* HfSiO4 (I41/amd), Ge on Hf's site, in its lowest form at each charge: r2SCAN (remark: not checked against measurements) charge-state -2 relaxation volume, Fermi level pinned to the valence band edge 11.4 Å3, V$_{rel}$ (q = -2, E$_F$ = CBM) 3.4 Å3, strain derivative of the defect formation energy, dE_f/dε, for biaxial tension in the (001) plane, q = -2, E$_F$ at the VBM -197 meV/%, first derivative of the defect formation energy with respect to tensile strain, [100] uniaxial stress, q = -2, Fermi level pinned at the top of the valence band -94 meV/%
* C (Fd-3m, #227), point defect Li$_{\mathrm{C}}$, lowest-energy configuration for each charge state: r2SCAN charge-state -1 relaxation volume, Fermi level pinned to the valence band edge 5.6 Å3, V$_{rel}$ (q = -1, E$_F$ = CBM) 4.8 Å3, biaxial strain coefficient of the defect formation energy ((001) plane, tensile positive), lowest value over all orientations, charge state -1, Fermi energy at the valence-band edge -318 meV/%, max. slope of formation energy vs. (001) biaxial tensile strain across orientational variants of the defect, q = -1, E$_F$ = VBM -261 meV/%, strain sensitivity of the defect formation energy under [110] uniaxial tensile stress, signed minimum over orientations (q = -1, Fermi level at VBM) -220 meV/%, max ∂E$_{form}$/∂ε for [110] uniaxial stress, tension positive, maximum taken over orientations, charge state q = -1, ε$_F$ = VBM -93 meV/%
* Si-I, point defect Y$_{\mathrm{Si}}$, lowest-energy configuration for each charge state: HSEsol relaxation volume in charge state 0 8.9 Å3, minimum dE_f/dε over defect orientations for biaxial tensile strain in the (001) plane, charge state 0 -114 meV/%, upper bound over defect orientations of the formation energy change per unit tensile biaxial strain in the (001) plane, defect charge 0 -46 meV/%, dE_f/dε for uniaxial stress ∥ [110] (ε > 0 in tension, q = 0, min. over orientations) -77 meV/%, rate of change of the formation energy with uniaxial-stress tensile strain along [110], q = 0, highest value over orientations -17 meV/%
* wurtzite AlN, point defect O$_{\mathrm{i}}$, lowest-energy configuration for each charge state: HSE06 (remark: not checked against measurements) relaxation volume in charge state 0 9.3 Å3, biaxial strain coefficient of the formation energy, (001) plane, tensile strain positive, charge state q = 0 -99 meV/%, dE_f/dε for uniaxial stress ∥ [100] (ε > 0 in tension, q = 0, min. over orientations) -52 meV/%, rate of change of the formation energy with uniaxial-stress tensile strain along [100], q = 0, highest value over orientations -3 meV/%
* monoclinic HfO$_2$ (P2$_1$/c, #14), point defect Ag$_{\mathrm{Hf}}$, lowest-energy configuration for each charge state: r2SCAN (remark: not checked against measurements) charge-state -3 relaxation volume, Fermi level pinned to the valence band edge 13.5 Å3, V$_{rel}$ (q = -3, E$_F$ = CBM) 10.9 Å3, strain derivative of the defect formation energy, dE_f/dε, for biaxial tension in the (001) plane, q = -3, E$_F$ at the VBM -299 meV/%, first derivative of the defect formation energy with respect to tensile strain, [100] uniaxial stress, q = -3, Fermi level pinned at the top of the valence band -179 meV/%
* α-Al$_2$O$_3$, Ge$_{\mathrm{Al}}$-V$_{\mathrm{O}}$ complex, lowest-energy configuration for each charge state: DD-r2SCAN (remark: not checked against measurements) charge-state +1 relaxation volume, Fermi level pinned to the valence band edge 0.9 Å3, V$_{rel}$ (q = +1, E$_F$ = CBM) 9.0 Å3, strain derivative of the defect formation energy, dE_f/dε, for biaxial tension in the (001) plane, q = +1, E$_F$ at the VBM 63 meV/%, strain sensitivity of the defect formation energy under [100] uniaxial tensile stress, signed minimum over orientations (q = +1, Fermi level at VBM) -25 meV/%, max ∂E$_{form}$/∂ε for [100] uniaxial stress, tension positive, maximum taken over orientations, charge state q = +1, ε$_F$ = VBM 62 meV/%
* MoSi$_2$ (I4/mmm, #139), point defect Zr$_{\mathrm{Mo}}$: r2SCAN relaxation volume V$_{rel}$ calculated with a supercell of 225 lattice sites 8.6 Å3, minimum interatomic distance between the defect atom and Si 2.64 Å, Bader net charge of the zirconium atom forming the defect 1.17 e
* hcp Co (P63/mmc), interstitial B, in the lowest form on its migration path: PBEsol (remark: the same calculation in RPBE missed its lab check) relaxation volume ΔV$_{rel}$ 7.5 Å3
* bixbyite Y$_2$O$_3$, Al$_{\mathrm{Y}}$-H$_{\mathrm{i}}$ complex, lowest-energy configuration for each charge state: DD-r2SCAN (remark: not checked against measurements) charge-state +1 relaxation volume, Fermi level pinned to the valence band edge -8.0 Å3, V$_{rel}$ (q = +1, E$_F$ = CBM) -3.3 Å3, biaxial strain coefficient of the defect formation energy ((001) plane, tensile positive), lowest value over all orientations, charge state +1, Fermi energy at the valence-band edge 53 meV/%, max. slope of formation energy vs. (001) biaxial tensile strain across orientational variants of the defect, q = +1, E$_F$ = VBM 104 meV/%, strain sensitivity of the defect formation energy under [110] uniaxial tensile stress, signed minimum over orientations (q = +1, Fermi level at VBM) -25 meV/%, max ∂E$_{form}$/∂ε for [110] uniaxial stress, tension positive, maximum taken over orientations, charge state q = +1, ε$_F$ = VBM 75 meV/%
* β-Si$_3$N$_4$, Si$_{\mathrm{N}}$-V$_{\mathrm{N}}$ complex, lowest-energy configuration for each charge state: HSE06 (remark: not checked against measurements) charge-state +1 relaxation volume, Fermi level pinned to the valence band edge 10.3 Å3, V$_{rel}$ (q = +1, E$_F$ = CBM) 12.5 Å3
* IrO$_2$ (P4$_2$/mnm, #136), point defect H$_{\mathrm{i}}$, energetically preferred site, H with 1 neighboring O: r2SCAN (remark: rough, from a coarse k-mesh) relaxation volume ΔV$_{rel}$ 3.3 Å3
* LiAl (Fd-3m), Li vacancy: r2SCAN relaxation volume V$_{rel}$ calculated with a supercell of 256 lattice sites -5.6 Å3, vacancy-to-nearest-Li distance 2.49 Å